Calculations on the reaction Si-OH + CH3OH → Si-OCH3 + H2O of one molecule with one Si-OH bond in amorphous SiO2 with one OH group to six Si (modelled as Si36O75H6) (at one 1.61 Å bond picked as typical, with the attacked Si bonded to 4 O, and the leaving O to 1 H and 1 Si at an angle of 127° to the bond, in the product) with r2SCAN+rVV10 (remark: the glass is a bond-switching model) yield a distance from the molecule-derived O to the attacked Si site of 1.62 Å. With r2SCAN+rVV10, we obtain for the reaction Si-CH3 + CH3OH → Si-OCH3 + CH4 of one molecule with one Si-CH3 bond in non-crystalline SiC hydrogenated to 42 at.% H (cell formula Si40C44H60) (at one 1.89 Å bond picked as typical, with the attacked Si bonded to 4 C, and the leaving C to 3 H and 1 Si at angles of 111°, 111° and 112° to the bond, in the product) (remark: the glass is a bond-switching model) a distance from the molecule-derived O to the attacked Si site of 1.66 Å. Calculations on the reaction Si-H + CH3OH → Si-OCH3 + H2 of one molecule with one Si-H bond in H12Si108 model of a-Si:H with 10% H (at one 1.49 Å bond picked as typical, with the attacked Si bonded to 1 H and 3 Si, and the leaving H to 1 Si, in the product) with r2SCAN+rVV10 (remark: a learned potential made the glass) yield a distance from the molecule-derived O to the attacked Si site of 1.66 Å.